First-principles data

| compound | symmetry | functional | magnetization M [μB/atom] |
|---|---|---|---|
| LiAmTiO4 | P4/nmm, No. 129 | r2SCAN meta-GGA | 0.86 |
| MnPd14Zn | Amm2 | r2SCAN meta-GGA | 0.52 |
| Mn3Fe9Co | P1 | r2SCAN meta-GGA | 2.20 |
| Sc2CoSi2 | C2/m, No. 12 | r2SCAN meta-GGA | 0.02 |
| SrY2RhO6 | P2_1/c, No. 14 | r2SCAN meta-GGA | 0.00 |
| La5Ga3 | I4/mcm, No. 140 | r2SCAN meta-GGA | 0.05 |
| HgCr4Se8 | F-43m, No. 216 | r2SCAN meta-GGA | 0.78 |
| Sr4Fe3MoO12 | P4/mmm, No. 123 | r2SCAN+U | 0.20 |